Relaxed structures from a DFT study of the Mo vacancy on Si-terminated C11b MoSi2(112)

They can include metastable forms and reference structures, such as a clean host or a free molecule. Learned potentials proposed many of the starting structures, and made any amorphous part.

A slab (Mo59Si150), relaxed in r2SCAN with the first 90 atoms held:
209
Lattice="13.5521 13.584 0 -13.5521 9.056 0 0 0 24" pbc="T T F"
Si -1.136 2.264 6.5
Si -5.653 6.792 6.5
Si -1.136 6.792 6.5
Si 3.382 6.792 6.5
Si -10.17 11.32 6.5
Si -5.653 11.32 6.5
Si -1.136 11.32 6.5
Si 3.382 11.32 6.5
Si 7.899 11.32 6.5
Si -5.653 15.848 6.5
Si -1.136 15.848 6.5
Si 3.382 15.848 6.5
Si 7.899 15.848 6.5
Si -1.136 20.376 6.5
Si 3.382 20.376 6.5
Si -2.29 4.528 7.168
Si 2.228 4.528 7.168
Si -11.325 9.056 7.168
Si -6.807 9.056 7.168
Si -2.29 9.056 7.168
Si 2.228 9.056 7.168
Si 6.745 9.056 7.168
Si -6.807 13.584 7.168
Si -2.29 13.584 7.168
Si 2.228 13.584 7.168
Si 6.745 13.584 7.168
Si 11.262 13.584 7.168
Si -2.29 18.112 7.168
Si 2.228 18.112 7.168
Si 6.745 18.112 7.168
Mo 1.113 2.264 7.814
Mo -7.921 6.792 7.814
Mo -3.404 6.792 7.814
Mo 1.113 6.792 7.814
Mo 5.631 6.792 7.814
Mo -7.921 11.32 7.814
Mo -3.404 11.32 7.814
Mo 1.113 11.32 7.814
Mo 5.631 11.32 7.814
Mo 10.148 11.32 7.814
Mo -3.404 15.848 7.814
Mo 1.113 15.848 7.814
Mo 5.631 15.848 7.814
Mo 10.148 15.848 7.814
Mo 1.113 20.376 7.814
Si -0.001 0 8.459
Si -4.518 4.528 8.459
Si -0.001 4.528 8.459
Si 4.516 4.528 8.459
Si -9.036 9.056 8.459
Si -4.518 9.056 8.459
Si -0.001 9.056 8.459
Si 4.516 9.056 8.459
Si 9.034 9.056 8.459
Si -4.518 13.584 8.459
Si -0.001 13.584 8.459
Si 4.516 13.584 8.459
Si 9.034 13.584 8.459
Si -0.001 18.112 8.459
Si 4.516 18.112 8.459
Si -1.155 2.264 9.128
Si -5.672 6.792 9.128
Si -1.155 6.792 9.128
Si 3.362 6.792 9.128
Si -10.19 11.32 9.128
Si -5.672 11.32 9.128
Si -1.155 11.32 9.128
Si 3.362 11.32 9.128
Si 7.88 11.32 9.128
Si -5.672 15.848 9.128
Si -1.155 15.848 9.128
Si 3.362 15.848 9.128
Si 7.88 15.848 9.128
Si -1.155 20.376 9.128
Si 3.362 20.376 9.128
Mo -2.269 4.528 9.773
Mo 2.248 4.528 9.773
Mo -11.304 9.056 9.773
Mo -6.787 9.056 9.773
Mo -2.269 9.056 9.773
Mo 2.248 9.056 9.773
Mo 6.765 9.056 9.773
Mo -6.787 13.584 9.773
Mo -2.269 13.584 9.773
Mo 2.248 13.584 9.773
Mo 6.765 13.584 9.773
Mo 11.283 13.584 9.773
Mo -2.269 18.112 9.773
Mo 2.248 18.112 9.773
Mo 6.765 18.112 9.773
Si 1.107 2.268 10.388
Si -7.923 6.788 10.416
Si -3.397 6.785 10.411
Si 1.116 6.79 10.413
Si 5.637 6.79 10.413
Si -7.918 11.324 10.401
Si -3.396 11.319 10.41
Si 1.118 11.315 10.415
Si 5.636 11.314 10.415
Si 10.136 11.315 10.397
Si -3.398 15.845 10.416
Si 1.123 15.834 10.423
Si 5.636 15.841 10.414
Si 10.151 15.842 10.411
Si 1.121 20.38 10.381
Si -4.544 4.524 11.093
Si -0.027 4.531 11.093
Si 4.499 4.547 11.086
Si -9.074 9.056 11.074
Si -4.528 9.059 11.077
Si -0.025 9.053 11.093
Si 4.493 9.056 11.09
Si 9.011 9.051 11.096
Si -4.544 13.584 11.093
Si -0.024 13.582 11.096
Si 4.497 13.574 11.088
Si 9.014 13.581 11.093
Si 13.533 13.592 11.088
Si -0.029 18.096 11.092
Si 4.502 18.104 11.095
Mo -1.138 2.264 11.738
Mo -5.671 6.79 11.729
Mo -1.148 6.787 11.741
Mo 3.373 6.798 11.733
Mo -10.179 11.336 11.701
Mo -5.663 11.319 11.715
Mo -1.146 11.319 11.738
Mo 3.375 11.317 11.735
Mo 7.891 11.317 11.736
Mo -5.662 15.845 11.742
Mo -1.141 15.846 11.738
Mo 3.379 15.829 11.728
Mo 7.896 15.844 11.739
Mo -1.153 20.382 11.715
Mo -10.172 6.835 11.818
Si -2.296 4.504 12.315
Si 2.222 4.536 12.321
Si -6.753 9.048 12.309
Si -2.293 9.04 12.32
Si 2.224 9.044 12.315
Si 6.743 9.039 12.318
Si -11.296 9.18 12.29
Si -6.816 13.551 12.329
Si -2.294 13.572 12.311
Si 2.224 13.568 12.314
Si 6.744 13.569 12.312
Si 11.267 13.58 12.325
Si 2.237 18.021 12.325
Si -2.287 18.113 12.325
Si 6.746 18.102 12.318
Si 0.971 20.358 12.976
Si 1.107 2.276 13.137
Si -7.925 6.706 13.132
Si -7.949 11.303 13.124
Si -3.393 2.28 13.202
Si -3.397 6.803 13.199
Si 1.127 6.81 13.19
Si 5.634 6.809 13.179
Si -3.375 11.341 13.194
Si 1.124 11.338 13.192
Si 5.645 11.332 13.186
Si 10.166 11.328 13.207
Si 5.655 15.844 13.186
Si -3.39 15.858 13.181
Si 1.137 15.878 13.25
Mo 0.002 0.008 13.647
Mo -0.054 4.523 13.643
Mo 4.441 4.518 13.638
Mo -4.564 9.059 13.606
Mo -0.054 9.054 13.642
Mo 4.463 9.054 13.645
Mo 8.987 9.054 13.646
Mo -4.585 13.573 13.646
Mo -0.063 13.577 13.647
Mo 4.471 13.574 13.638
Mo 8.989 13.584 13.638
Mo 4.498 18.04 13.625
Mo -0.047 18.142 13.635
Mo -4.585 4.529 13.651
Si -1.14 2.308 14.316
Si -5.718 6.881 14.292
Si -1.11 6.86 14.321
Si 3.389 6.853 14.311
Si -10.919 7.851 14.289
Si -5.613 11.311 14.28
Si -10.194 11.366 14.253
Si -1.122 11.37 14.321
Si 3.397 11.386 14.316
Si 7.918 11.384 14.318
Si -5.635 15.916 14.322
Si -1.115 15.914 14.321
Si 3.423 15.9 14.339
Si 7.917 15.867 14.32
Si -1.176 20.427 14.319
Si 2.296 18.929 14.567
Si -2.377 4.854 14.75
Si -7.109 9.309 14.676
Si 2.139 9.37 14.749
Si -2.375 13.854 14.749
Si 2.141 13.91 14.741
Si 2.15 4.818 14.767
Si -2.394 9.342 14.764
Si 6.661 9.366 14.755
Si 6.668 13.806 14.753
Si 11.217 13.776 14.766
Si -6.922 13.94 14.76
Si 6.665 18.12 14.769
Si -2.34 18.233 14.776
Si -11.733 9.824 15.377

A slab (Mo59Si150), relaxed in r2SCAN with the first 90 atoms held:
209
Lattice="13.5521 13.584 0 -13.5521 9.056 0 0 0 24" pbc="T T F"
Si -1.136 2.264 6.5
Si -5.653 6.792 6.5
Si -1.136 6.792 6.5
Si 3.382 6.792 6.5
Si -10.17 11.32 6.5
Si -5.653 11.32 6.5
Si -1.136 11.32 6.5
Si 3.382 11.32 6.5
Si 7.899 11.32 6.5
Si -5.653 15.848 6.5
Si -1.136 15.848 6.5
Si 3.382 15.848 6.5
Si 7.899 15.848 6.5
Si -1.136 20.376 6.5
Si 3.382 20.376 6.5
Si -2.29 4.528 7.168
Si 2.228 4.528 7.168
Si -11.325 9.056 7.168
Si -6.807 9.056 7.168
Si -2.29 9.056 7.168
Si 2.228 9.056 7.168
Si 6.745 9.056 7.168
Si -6.807 13.584 7.168
Si -2.29 13.584 7.168
Si 2.228 13.584 7.168
Si 6.745 13.584 7.168
Si 11.262 13.584 7.168
Si -2.29 18.112 7.168
Si 2.228 18.112 7.168
Si 6.745 18.112 7.168
Mo 1.113 2.264 7.814
Mo -7.921 6.792 7.814
Mo -3.404 6.792 7.814
Mo 1.113 6.792 7.814
Mo 5.631 6.792 7.814
Mo -7.921 11.32 7.814
Mo -3.404 11.32 7.814
Mo 1.113 11.32 7.814
Mo 5.631 11.32 7.814
Mo 10.148 11.32 7.814
Mo -3.404 15.848 7.814
Mo 1.113 15.848 7.814
Mo 5.631 15.848 7.814
Mo 10.148 15.848 7.814
Mo 1.113 20.376 7.814
Si -0.001 0 8.459
Si -4.518 4.528 8.459
Si -0.001 4.528 8.459
Si 4.516 4.528 8.459
Si -9.036 9.056 8.459
Si -4.518 9.056 8.459
Si -0.001 9.056 8.459
Si 4.516 9.056 8.459
Si 9.034 9.056 8.459
Si -4.518 13.584 8.459
Si -0.001 13.584 8.459
Si 4.516 13.584 8.459
Si 9.034 13.584 8.459
Si -0.001 18.112 8.459
Si 4.516 18.112 8.459
Si -1.155 2.264 9.128
Si -5.672 6.792 9.128
Si -1.155 6.792 9.128
Si 3.362 6.792 9.128
Si -10.19 11.32 9.128
Si -5.672 11.32 9.128
Si -1.155 11.32 9.128
Si 3.362 11.32 9.128
Si 7.88 11.32 9.128
Si -5.672 15.848 9.128
Si -1.155 15.848 9.128
Si 3.362 15.848 9.128
Si 7.88 15.848 9.128
Si -1.155 20.376 9.128
Si 3.362 20.376 9.128
Mo -2.269 4.528 9.773
Mo 2.248 4.528 9.773
Mo -11.304 9.056 9.773
Mo -6.787 9.056 9.773
Mo -2.269 9.056 9.773
Mo 2.248 9.056 9.773
Mo 6.765 9.056 9.773
Mo -6.787 13.584 9.773
Mo -2.269 13.584 9.773
Mo 2.248 13.584 9.773
Mo 6.765 13.584 9.773
Mo 11.283 13.584 9.773
Mo -2.269 18.112 9.773
Mo 2.248 18.112 9.773
Mo 6.765 18.112 9.773
Si 1.116 2.26 10.413
Si -7.926 6.793 10.396
Si -3.396 6.789 10.41
Si 1.118 6.787 10.415
Si 5.636 6.787 10.416
Si -7.916 11.316 10.414
Si -3.4 11.316 10.416
Si 1.118 11.312 10.415
Si 5.636 11.311 10.415
Si 10.15 11.315 10.411
Si -3.403 15.844 10.41
Si 1.112 15.849 10.4
Si 5.629 15.846 10.403
Si 10.152 15.841 10.417
Si 1.106 20.375 10.399
Si -4.532 4.528 11.082
Si -0.025 4.526 11.092
Si 4.493 4.527 11.091
Si -9.056 9.065 11.088
Si -4.545 9.056 11.091
Si -0.024 9.053 11.093
Si 4.495 9.05 11.091
Si 9.014 9.056 11.095
Si -4.543 13.581 11.094
Si -0.026 13.582 11.093
Si 4.499 13.573 11.094
Si 9.01 13.584 11.088
Si 13.524 13.589 11.087
Si -0.003 18.114 11.105
Si 4.484 18.112 11.09
Mo -1.146 2.265 11.733
Mo -10.18 6.816 11.705
Mo -5.662 6.792 11.713
Mo -1.145 6.791 11.738
Mo 3.375 6.792 11.738
Mo -10.179 11.322 11.737
Mo -5.663 11.317 11.743
Mo -1.142 11.321 11.738
Mo 3.376 11.312 11.737
Mo 7.892 11.32 11.737
Mo -5.658 15.848 11.739
Mo -1.139 15.85 11.733
Mo 3.377 15.843 11.725
Mo 7.879 15.855 11.74
Mo -1.14 20.383 11.731
Si -6.756 4.534 12.327
Si -2.296 4.511 12.32
Si 2.224 4.513 12.315
Si -6.819 9.018 12.331
Si -2.297 9.043 12.312
Si 2.224 9.039 12.316
Si 6.745 9.045 12.316
Si -11.333 9.051 12.321
Si 2.228 13.539 12.299
Si -6.81 13.568 12.319
Si -2.292 13.572 12.316
Si 6.745 13.572 12.316
Si 11.257 13.576 12.317
Si -2.282 18.107 12.315
Si 2.295 18.115 12.313
Si -7.946 6.771 13.09
Si 1.123 15.886 13.11
Si 1.098 20.41 13.138
Si -3.392 2.276 13.211
Si 1.121 2.284 13.182
Si -3.37 6.814 13.191
Si 1.123 6.813 13.192
Si 5.643 6.814 13.187
Si -7.919 11.336 13.177
Si -3.39 11.338 13.186
Si 1.126 11.339 13.197
Si 5.641 11.341 13.189
Si 10.17 11.34 13.203
Si 5.605 15.83 13.15
Si -3.383 15.873 13.188
Mo -4.563 4.526 13.616
Mo -0.052 4.526 13.641
Mo 4.462 4.527 13.646
Mo -9.104 9.036 13.644
Mo -4.586 9.048 13.644
Mo -0.06 9.056 13.644
Mo 4.467 9.059 13.644
Mo 8.989 9.06 13.646
Mo -4.569 13.588 13.647
Mo -0.044 13.602 13.643
Mo 4.461 13.584 13.642
Mo 8.985 13.581 13.629
Mo 13.49 13.593 13.638
Mo -0.025 18.12 13.641
Si -1.128 2.327 14.311
Si -5.586 6.802 14.283
Si -1.119 6.844 14.323
Si 3.401 6.866 14.32
Si -10.151 11.374 14.314
Si -5.624 11.394 14.324
Si -1.113 11.398 14.322
Si 3.406 11.393 14.328
Si 7.911 11.387 14.317
Si -5.631 15.924 14.318
Si -1.102 15.931 14.316
Si 7.874 15.942 14.334
Si 3.511 16.09 14.34
Si -1.117 20.438 14.316
Si 3.338 20.4 14.284
Si -7.089 4.886 14.716
Si 2.139 4.857 14.746
Si -2.382 9.381 14.743
Si 2.137 9.385 14.746
Si -2.367 13.902 14.749
Si 2.17 14.02 14.671
Si 2.285 18.251 14.707
Si -2.341 18.38 14.748
Si -2.385 4.804 14.765
Si -11.416 9.358 14.763
Si -6.92 9.442 14.759
Si 6.664 9.354 14.754
Si 6.689 13.839 14.753
Si -6.897 13.923 14.751
Si 11.18 13.856 14.764

A slab (Mo59Si150), relaxed in r2SCAN with the first 90 atoms held:
209
Lattice="13.5521 13.584 0 -13.5521 9.056 0 0 0 24" pbc="T T F"
Si -1.136 2.264 6.5
Si -5.653 6.792 6.5
Si -1.136 6.792 6.5
Si 3.382 6.792 6.5
Si -10.17 11.32 6.5
Si -5.653 11.32 6.5
Si -1.136 11.32 6.5
Si 3.382 11.32 6.5
Si 7.899 11.32 6.5
Si -5.653 15.848 6.5
Si -1.136 15.848 6.5
Si 3.382 15.848 6.5
Si 7.899 15.848 6.5
Si -1.136 20.376 6.5
Si 3.382 20.376 6.5
Si -2.29 4.528 7.168
Si 2.228 4.528 7.168
Si -11.325 9.056 7.168
Si -6.807 9.056 7.168
Si -2.29 9.056 7.168
Si 2.228 9.056 7.168
Si 6.745 9.056 7.168
Si -6.807 13.584 7.168
Si -2.29 13.584 7.168
Si 2.228 13.584 7.168
Si 6.745 13.584 7.168
Si 11.262 13.584 7.168
Si -2.29 18.112 7.168
Si 2.228 18.112 7.168
Si 6.745 18.112 7.168
Mo 1.113 2.264 7.814
Mo -7.921 6.792 7.814
Mo -3.404 6.792 7.814
Mo 1.113 6.792 7.814
Mo 5.631 6.792 7.814
Mo -7.921 11.32 7.814
Mo -3.404 11.32 7.814
Mo 1.113 11.32 7.814
Mo 5.631 11.32 7.814
Mo 10.148 11.32 7.814
Mo -3.404 15.848 7.814
Mo 1.113 15.848 7.814
Mo 5.631 15.848 7.814
Mo 10.148 15.848 7.814
Mo 1.113 20.376 7.814
Si -0.001 0 8.459
Si -4.518 4.528 8.459
Si -0.001 4.528 8.459
Si 4.516 4.528 8.459
Si -9.036 9.056 8.459
Si -4.518 9.056 8.459
Si -0.001 9.056 8.459
Si 4.516 9.056 8.459
Si 9.034 9.056 8.459
Si -4.518 13.584 8.459
Si -0.001 13.584 8.459
Si 4.516 13.584 8.459
Si 9.034 13.584 8.459
Si -0.001 18.112 8.459
Si 4.516 18.112 8.459
Si -1.155 2.264 9.128
Si -5.672 6.792 9.128
Si -1.155 6.792 9.128
Si 3.362 6.792 9.128
Si -10.19 11.32 9.128
Si -5.672 11.32 9.128
Si -1.155 11.32 9.128
Si 3.362 11.32 9.128
Si 7.88 11.32 9.128
Si -5.672 15.848 9.128
Si -1.155 15.848 9.128
Si 3.362 15.848 9.128
Si 7.88 15.848 9.128
Si -1.155 20.376 9.128
Si 3.362 20.376 9.128
Mo -2.269 4.528 9.773
Mo 2.248 4.528 9.773
Mo -11.304 9.056 9.773
Mo -6.787 9.056 9.773
Mo -2.269 9.056 9.773
Mo 2.248 9.056 9.773
Mo 6.765 9.056 9.773
Mo -6.787 13.584 9.773
Mo -2.269 13.584 9.773
Mo 2.248 13.584 9.773
Mo 6.765 13.584 9.773
Mo 11.283 13.584 9.773
Mo -2.269 18.112 9.773
Mo 2.248 18.112 9.773
Mo 6.765 18.112 9.773
Si 1.117 2.262 10.41
Si -7.914 6.793 10.416
Si -3.4 6.79 10.416
Si 1.118 6.799 10.417
Si 5.635 6.787 10.418
Si -7.919 11.313 10.423
Si -3.401 11.314 10.418
Si 1.118 11.322 10.418
Si 5.628 11.318 10.408
Si 10.142 11.318 10.39
Si -3.402 15.834 10.416
Si 1.118 15.844 10.414
Si 5.631 15.848 10.416
Si 10.142 15.846 10.401
Si 1.114 20.383 10.373
Si -0.001 0.005 11.129
Si -4.547 4.531 11.092
Si -0.023 4.538 11.089
Si 4.492 4.521 11.095
Si 9.008 9.046 11.092
Si -9.068 9.057 11.096
Si -4.547 9.055 11.092
Si -0.024 9.06 11.091
Si 4.494 9.057 11.093
Si -4.544 13.579 11.093
Si -0.022 13.578 11.091
Si 4.496 13.587 11.097
Si 9.03 13.588 11.103
Si -0.018 18.092 11.083
Si 4.493 18.12 11.09
Mo -1.15 2.283 11.718
Mo -5.661 6.789 11.735
Mo -1.147 6.806 11.732
Mo 3.376 6.792 11.735
Mo -10.181 11.325 11.727
Mo -5.662 11.32 11.736
Mo -1.145 11.325 11.736
Mo 3.375 11.319 11.736
Mo 7.897 11.318 11.729
Mo -5.661 15.845 11.738
Mo -1.147 15.834 11.726
Mo 3.369 15.849 11.749
Mo 7.891 15.853 11.733
Mo 3.372 20.369 11.714
Mo -1.134 20.372 11.76
Si -2.298 4.539 12.31
Si 2.217 4.55 12.31
Si -6.825 9.043 12.317
Si -2.296 9.047 12.311
Si 6.739 9.038 12.315
Si 2.223 9.075 12.314
Si -6.817 13.558 12.315
Si -2.296 13.568 12.314
Si 2.225 13.598 12.316
Si 6.749 13.571 12.314
Si 11.329 13.579 12.307
Si -2.291 18.049 12.3
Si 2.229 18.134 12.303
Si 6.736 18.097 12.321
Si -11.284 9.064 12.449
Si 1.113 20.368 12.979
Si 1.099 2.226 13.137
Si -3.404 2.291 13.135
Si 10.115 11.358 13.076
Si -7.908 6.796 13.175
Si -3.391 6.812 13.202
Si 1.122 6.778 13.197
Si 5.637 6.796 13.192
Si -7.929 11.332 13.205
Si -3.393 11.341 13.199
Si 1.127 11.309 13.197
Si 5.649 11.333 13.199
Si 1.121 15.838 13.192
Si -3.39 15.865 13.213
Si 5.641 15.875 13.218
Mo -4.575 4.526 13.645
Mo -0.071 4.549 13.632
Mo 4.456 4.519 13.644
Mo -9.043 9.034 13.627
Mo -4.57 9.057 13.641
Mo -0.055 9.069 13.641
Mo 4.469 9.051 13.643
Mo 8.989 9.071 13.639
Mo -4.574 13.582 13.641
Mo -0.053 13.596 13.641
Mo 4.474 13.577 13.644
Mo 9.009 13.59 13.639
Mo -0.049 18.103 13.609
Mo 4.449 18.129 13.639
Si -1.054 2.252 14.306
Si 3.385 6.719 14.318
Si -1.13 6.847 14.313
Si -10.212 6.881 14.323
Si -5.638 6.867 14.311
Si 3.393 11.263 14.316
Si -5.649 11.383 14.307
Si -1.12 11.387 14.317
Si 7.912 11.395 14.31
Si 3.379 15.781 14.324
Si -5.64 15.916 14.319
Si -1.11 15.923 14.323
Si 7.92 15.912 14.315
Si -10.226 11.134 14.351
Si -0.981 20.67 14.38
Si -2.342 18.603 14.647
Si 2.143 4.153 14.711
Si -2.36 4.752 14.738
Si 2.146 8.754 14.745
Si -2.371 9.348 14.741
Si 6.676 9.325 14.749
Si 11.285 13.796 14.709
Si -6.889 13.868 14.748
Si -2.377 13.906 14.742
Si 6.692 13.859 14.745
Si 2.168 17.88 14.729
Si -6.911 4.862 14.759
Si -6.889 9.342 14.761
Si 2.149 13.308 14.752
Si 1.117 20.049 15.421

A slab (Mo59Si150), relaxed in r2SCAN with the first 90 atoms held:
209
Lattice="13.5521 13.584 0 -13.5521 9.056 0 0 0 24" pbc="T T F"
Si -1.136 2.264 6.5
Si -5.653 6.792 6.5
Si -1.136 6.792 6.5
Si 3.382 6.792 6.5
Si -10.17 11.32 6.5
Si -5.653 11.32 6.5
Si -1.136 11.32 6.5
Si 3.382 11.32 6.5
Si 7.899 11.32 6.5
Si -5.653 15.848 6.5
Si -1.136 15.848 6.5
Si 3.382 15.848 6.5
Si 7.899 15.848 6.5
Si -1.136 20.376 6.5
Si 3.382 20.376 6.5
Si -2.29 4.528 7.168
Si 2.228 4.528 7.168
Si -11.325 9.056 7.168
Si -6.807 9.056 7.168
Si -2.29 9.056 7.168
Si 2.228 9.056 7.168
Si 6.745 9.056 7.168
Si -6.807 13.584 7.168
Si -2.29 13.584 7.168
Si 2.228 13.584 7.168
Si 6.745 13.584 7.168
Si 11.262 13.584 7.168
Si -2.29 18.112 7.168
Si 2.228 18.112 7.168
Si 6.745 18.112 7.168
Mo 1.113 2.264 7.814
Mo -7.921 6.792 7.814
Mo -3.404 6.792 7.814
Mo 1.113 6.792 7.814
Mo 5.631 6.792 7.814
Mo -7.921 11.32 7.814
Mo -3.404 11.32 7.814
Mo 1.113 11.32 7.814
Mo 5.631 11.32 7.814
Mo 10.148 11.32 7.814
Mo -3.404 15.848 7.814
Mo 1.113 15.848 7.814
Mo 5.631 15.848 7.814
Mo 10.148 15.848 7.814
Mo 1.113 20.376 7.814
Si -0.001 0 8.459
Si -4.518 4.528 8.459
Si -0.001 4.528 8.459
Si 4.516 4.528 8.459
Si -9.036 9.056 8.459
Si -4.518 9.056 8.459
Si -0.001 9.056 8.459
Si 4.516 9.056 8.459
Si 9.034 9.056 8.459
Si -4.518 13.584 8.459
Si -0.001 13.584 8.459
Si 4.516 13.584 8.459
Si 9.034 13.584 8.459
Si -0.001 18.112 8.459
Si 4.516 18.112 8.459
Si -1.155 2.264 9.128
Si -5.672 6.792 9.128
Si -1.155 6.792 9.128
Si 3.362 6.792 9.128
Si -10.19 11.32 9.128
Si -5.672 11.32 9.128
Si -1.155 11.32 9.128
Si 3.362 11.32 9.128
Si 7.88 11.32 9.128
Si -5.672 15.848 9.128
Si -1.155 15.848 9.128
Si 3.362 15.848 9.128
Si 7.88 15.848 9.128
Si -1.155 20.376 9.128
Si 3.362 20.376 9.128
Mo -2.269 4.528 9.773
Mo 2.248 4.528 9.773
Mo -11.304 9.056 9.773
Mo -6.787 9.056 9.773
Mo -2.269 9.056 9.773
Mo 2.248 9.056 9.773
Mo 6.765 9.056 9.773
Mo -6.787 13.584 9.773
Mo -2.269 13.584 9.773
Mo 2.248 13.584 9.773
Mo 6.765 13.584 9.773
Mo 11.283 13.584 9.773
Mo -2.269 18.112 9.773
Mo 2.248 18.112 9.773
Mo 6.765 18.112 9.773
Si -3.398 2.273 10.381
Si 1.129 2.277 10.421
Si -7.934 6.806 10.418
Si -3.397 6.795 10.409
Si 1.121 6.798 10.416
Si 5.625 6.798 10.398
Si -7.912 11.327 10.422
Si -3.393 11.315 10.421
Si 1.123 11.312 10.414
Si 5.63 11.325 10.403
Si 10.13 11.316 10.39
Si -3.402 15.843 10.383
Si 1.099 15.834 10.401
Si 5.626 15.853 10.403
Si 1.108 20.363 10.437
Si -0.026 22.607 10.994
Si -4.543 4.543 11.087
Si -0.017 4.547 11.084
Si 4.508 4.531 11.095
Si -0.015 9.046 11.094
Si -9.058 9.059 11.107
Si -4.541 9.066 11.091
Si 4.505 9.064 11.091
Si 9.003 9.07 11.073
Si -4.538 13.586 11.096
Si -0.006 13.553 11.08
Si 4.497 13.576 11.088
Si 9.01 13.591 11.088
Si -0.043 18.105 11.07
Si 4.489 18.133 11.092
Mo -5.672 6.806 11.728
Mo 3.382 6.804 11.725
Mo -10.188 11.331 11.742
Mo -5.648 11.332 11.731
Mo -1.134 11.296 11.726
Mo 3.386 11.318 11.729
Mo 7.892 11.328 11.723
Mo -5.666 15.859 11.706
Mo 3.355 15.856 11.741
Mo -1.196 20.309 11.655
Mo -1.147 2.282 11.752
Mo -1.155 6.796 11.757
Mo -1.151 15.82 11.752
Mo 7.884 15.851 11.756
Mo 3.322 20.379 11.827
Si -6.82 4.558 12.324
Si 2.253 4.579 12.313
Si -2.291 9.046 12.309
Si -6.813 9.103 12.32
Si 2.236 9.072 12.312
Si 6.759 9.068 12.325
Si -2.285 13.465 12.314
Si -6.783 13.613 12.328
Si 2.233 13.582 12.322
Si 6.748 13.604 12.325
Si -2.29 18.021 12.297
Si 2.231 17.999 12.26
Si -2.286 4.543 12.355
Si -11.267 9.046 12.424
Si 11.268 13.636 12.351
Si 10.108 11.355 13.045
Si -3.512 15.941 13.019
Si 10.139 15.857 13.028
Si -7.837 6.8 13.142
Si 5.603 15.842 13.144
Si -3.421 6.811 13.161
Si 1.166 6.81 13.203
Si 5.659 6.805 13.195
Si 1.157 11.299 13.194
Si 5.651 11.322 13.186
Si -7.88 11.36 13.2
Si 1.27 2.419 13.27
Si -3.368 11.366 13.258
Si 1.131 15.773 13.251
Si 0.624 20.648 13.256
Si 0.021 0.456 13.443
Mo -4.569 4.511 13.619
Mo -0.012 4.572 13.618
Mo 4.494 4.56 13.639
Mo -4.554 9.054 13.639
Mo -0.03 9.061 13.644
Mo 4.487 9.068 13.635
Mo 8.989 9.086 13.595
Mo 0.008 13.512 13.588
Mo -4.536 13.638 13.631
Mo 4.475 13.599 13.634
Mo 8.995 13.616 13.645
Mo 4.48 18.15 13.63
Mo -9.006 9.113 13.655
Si -0.88 16.716 14.167
Si -1.157 2.486 14.338
Si -5.623 6.74 14.339
Si 3.405 6.776 14.308
Si -1.077 6.881 14.327
Si -5.603 11.311 14.312
Si 3.412 11.279 14.315
Si 7.912 11.281 14.32
Si -1.071 11.39 14.349
Si -5.655 15.847 14.306
Si 3.417 15.886 14.345
Si 2.033 19.066 14.287
Si -10.111 11.29 14.388
Mo 11.947 12.46 14.393
Si 7.919 15.799 14.38
Si -2.02 18.998 14.44
Si -9.742 6.947 14.533
Si -2.097 14.604 14.452
Si -2.352 9.412 14.724
Si 2.199 4.418 14.793
Si -6.826 8.842 14.754
Si 2.184 8.887 14.76
Si 6.726 8.895 14.77
Si 2.166 13.346 14.766
Si 6.679 13.318 14.755
Si -6.824 13.393 14.776
Si 6.615 17.772 14.757
Si -2.305 4.94 14.854
Si 10.712 14.389 15.335
Si -3.505 3.095 15.627
